GGA-PBEsol predicts that the Ta-V-Cu compound Ta2V3Cu (R-3m) has an incompressibility of 208 GPa.
GFN1-xTB (tight binding) predicts that Ga2Al2P3Sb (R3m) has a volume of 23.0 Å3/atom.
rVV10 predicts that Al4S4TeSe (Cm) ((100) in-plane biaxial strain of -1.5%) has a volume of 23.0 Å3/atom.
HSE gives Ba3Mg3Pd3Zn2Cd (Cm) a volume of 27.6 Å3/atom.